Si: silicon with 1 O and 3 H added, in charge state −1, structure 8cc75f; PBEsol; ΔE vs. initial structure: -1.47 eV